Simulation summary

Formula & Functional & Remark & Jump rate per path along the easiest diffusion direction at 250 °C [s⁻¹] & Jump rate per path along the easiest diffusion direction at 400 °C [s⁻¹] \\
\hline
isolated Cu atom adsorbed on Rh(111) covered by two pseudomorphic Ru overlayers & transition-state theory on PBEsol & not checked against measurements; the added element's arrangement is assumed; only a scale, as the barrier is under 3 kT & 1.5e+11 & 2.7e+11 \\